With RPBE//rev-vdW-DF2, we obtain for the reaction TiI4(gas) + 4 SiH3Cl(gas) ⟶ TiSi2(solid) + 2 SiCl2(gas) + 6 H2(gas) + 2 I2(gas) (remark: this method missed its lab check, putting depositions too far uphill) a ΔEel for the reaction of 5.51 eV, a reaction free energy at 200 °C with each gas at 1 bar of 2.51 eV, a reaction free energy at 300 °C with each gas at 1 bar of 1.95 eV and a reaction free energy at 400 °C with each gas at 1 bar of 1.39 eV. With optB88-vdW//rev-vdW-DF2, we obtain for W deposition via WF6(g) + 3/4 Si2H6(g) → W(s) + 3/2 SiF4(g) + 9/4 H2(g) (remark: this method missed its lab check, putting depositions too far uphill) a ΔEel for the reaction of -4.90 eV, a reaction free energy at 200 °C with each gas at 1 bar of -5.94 eV, a reaction free energy at 300 °C with each gas at 1 bar of -6.14 eV and a reaction free energy at 400 °C with each gas at 1 bar of -6.34 eV. With r²SCAN+rVV10//rev-vdW-DF2, we obtain for the reaction Rh(EtCp)(CO)2(g) → Rh(s) + cyclo[C(CHCH3)CHCHCHCH](g) + 2 CO(g) + 1/2 H2(g) (remark: this method missed its lab check, putting depositions too far uphill) a ΔEel for the reaction of 2.80 eV, a reaction free energy at 200 °C with each gas at 1 bar of 0.80 eV, a reaction free energy at 300 °C with each gas at 1 bar of 0.44 eV and a reaction free energy at 400 °C with each gas at 1 bar of 0.08 eV. With r²SCAN+rVV10//rev-vdW-DF2, we obtain for the reaction HfI4(g) + SiCl4(g) + 4 H2(g) → HfSi(s) + 4 HCl(g) + 4 HI(g) (remark: this method missed its lab check, putting depositions too far uphill) a ΔEel for the reaction of 6.69 eV, a reaction free energy at 200 °C with each gas at 1 bar of 5.12 eV, a reaction free energy at 300 °C with each gas at 1 bar of 4.81 eV and a reaction free energy at 400 °C with each gas at 1 bar of 4.51 eV. Calculations on the reaction Ti(CH3CH(CH3)O)4(g) + 2 Al(CH3)3(g) → TiAl(s) + Al(CH3CH(CH3)O)(CH3)2(g) + 5/6 CH3CH2CH3(g) + 13/6 CH3CHCH2(g) + 1/3 CH3CCH(g) + 3 CO(g) + 6 H2(g) with rev-vdW-DF2 (remark: this method missed its lab check, putting depositions too far uphill) yield a ΔEel for the reaction of 10.63 eV, a reaction free energy at 200 °C with each gas at 1 bar of 2.67 eV, a reaction free energy at 300 °C with each gas at 1 bar of 1.30 eV and a reaction free energy at 400 °C with each gas at 1 bar of -0.06 eV. Calculations on the reaction 60/13 ZrAl3(s) + [Al(N(CH3)2)3]2(g) → 32/13 Al4C3(s) + 6 AlN(s) + 60/13 ZrC(s) + 18 H2(g) with optB88-vdW//rev-vdW-DF2 (remark: this method missed its lab check, putting depositions too far uphill) yield a ΔEel for the reaction of -15.01 eV, a reaction free energy at 200 °C with each gas at 1 bar of -27.85 eV, a reaction free energy at 300 °C with each gas at 1 bar of -29.66 eV and a reaction free energy at 400 °C with each gas at 1 bar of -31.51 eV. With r²SCAN+rVV10//rev-vdW-DF2, we obtain for the reaction RuCp2(g) + 45/4 O2(g) → Ru(s) + 10 CO2(g) + 5/2 H2(g) + 5/2 H2O(g) (remark: this method missed its lab check, putting depositions too far uphill) a ΔEel for the reaction of -45.98 eV, a reaction free energy at 200 °C with each gas at 1 bar of -47.53 eV, a reaction free energy at 300 °C with each gas at 1 bar of -47.83 eV and a reaction free energy at 400 °C with each gas at 1 bar of -48.15 eV. Calculations on conversion of one Ni(CO)4(g) with 4 N2O(g) to Ni(s), releasing 4 CO2(g) and 4 N2(g) with rev-vdW-DF2 (remark: this method missed its lab check, putting depositions too far uphill) yield a ΔEel for the reaction of -11.03 eV, a reaction free energy at 200 °C with each gas at 1 bar of -12.85 eV, a reaction free energy at 300 °C with each gas at 1 bar of -13.20 eV and a reaction free energy at 400 °C with each gas at 1 bar of -13.56 eV. Calculations on the reaction Pt(CH3)2(cod)(g) + 10 (CH3)2NNH2(g) → Pt(s) + 10 CH3NCH2(g) + 10 HCN(g) + 19 H2(g) (cod: 1,5-cyclooctadiene) with r²SCAN+rVV10//rev-vdW-DF2 (remark: this method missed its lab check, putting depositions too far uphill) yield a ΔEel for the reaction of 22.21 eV, a reaction free energy at 200 °C with each gas at 1 bar of -2.42 eV, a reaction free energy at 300 °C with each gas at 1 bar of -6.45 eV and a reaction free energy at 400 °C with each gas at 1 bar of -10.53 eV. With rev-vdW-DF2, we obtain for the reaction 2 Mo(C6H6)2(g) + (CH3)3CNH2(g) → Mo2N(s) + 5/2 C6H6(g) + CH3C(CH2)CH3(g) + 3 CH2CCH2(g) (remark: this method missed its lab check, putting depositions too far uphill) a ΔEel for the reaction of 2.03 eV, a reaction free energy at 200 °C with each gas at 1 bar of -1.52 eV, a reaction free energy at 300 °C with each gas at 1 bar of -2.18 eV and a reaction free energy at 400 °C with each gas at 1 bar of -2.84 eV. With RPBE//rev-vdW-DF2, we obtain for the reaction MoF6(g) + 4 SiH3N(CH3)2(g) → MoSi2(s) + 2 SiHF3(g) + 4 HN(CH3)2(g) + 3 H2(g) (remark: this method missed its lab check, putting depositions too far uphill) a ΔEel for the reaction of -7.06 eV, a reaction free energy at 200 °C with each gas at 1 bar of -9.05 eV, a reaction free energy at 300 °C with each gas at 1 bar of -9.50 eV and a reaction free energy at 400 °C with each gas at 1 bar of -9.95 eV. Calculations on the reaction TiF4(g) + 1/2 H2(g) + NH3(g) → TiN(s) + 4 HF(g) with RPBE//rev-vdW-DF2 (remark: this method missed its lab check, putting depositions too far uphill) yield a ΔEel for the reaction of 3.46 eV, a reaction free energy at 200 °C with each gas at 1 bar of 2.58 eV, a reaction free energy at 300 °C with each gas at 1 bar of 2.41 eV and a reaction free energy at 400 °C with each gas at 1 bar of 2.24 eV. Calculations on the reaction Ti(N(CH3)2)3Cp(g) → TiN(s) + 21/4 C(s) + N2(g) + 23/4 CH4(g) with optB88-vdW//rev-vdW-DF2 (remark: this method missed its lab check, putting depositions too far uphill) yield a ΔEel for the reaction of -5.53 eV, a reaction free energy at 200 °C with each gas at 1 bar of -9.50 eV, a reaction free energy at 300 °C with each gas at 1 bar of -10.23 eV and a reaction free energy at 400 °C with each gas at 1 bar of -10.93 eV. With RPBE//rev-vdW-DF2, we obtain for the reaction HfBr4(g) + 3/2 (CH3)3CNH2(g) → HfN(s) + CH3C(CH2)CH3(g) + 1/2 CH3C(CH3)NH(g) + 1/4 C2H4(g) + 4 HBr(g) (remark: this method missed its lab check, putting depositions too far uphill) a ΔEel for the reaction of 4.43 eV, a reaction free energy at 200 °C with each gas at 1 bar of 1.71 eV, a reaction free energy at 300 °C with each gas at 1 bar of 1.26 eV and a reaction free energy at 400 °C with each gas at 1 bar of 0.82 eV. Calculations on the reaction Ir(hfac)(CO)2(g) + 1/2 Si2H6(g) → Ir(s) + SiH3OC(CF3)(CHC(CF3)(O))(g) + 2 CO(g) (hfac: hexafluoroacetylacetonate) with RPBE//rev-vdW-DF2 (remark: this method missed its lab check, putting depositions too far uphill) yield a ΔEel for the reaction of 1.11 eV, a reaction free energy at 200 °C with each gas at 1 bar of -0.09 eV, a reaction free energy at 300 °C with each gas at 1 bar of -0.33 eV and a reaction free energy at 400 °C with each gas at 1 bar of -0.56 eV. Calculations on the reaction Ni(iPr-amd)2(g) + Al(CH3CH(CH2)CH3)3(g) → NiAl(s) + 2 CH3CH(CH3)NC(CH3)NC(CH3)CH3(g) + 3 CH3C(CH2)CH3(g) + 5/2 H2(g) (iPr-amd: N,N'-diisopropylacetamidinate) with rev-vdW-DF2 (remark: this method missed its lab check, putting depositions too far uphill) yield a ΔEel for the reaction of 1.55 eV, a reaction free energy at 200 °C with each gas at 1 bar of -3.34 eV, a reaction free energy at 300 °C with each gas at 1 bar of -4.20 eV and a reaction free energy at 400 °C with each gas at 1 bar of -5.06 eV.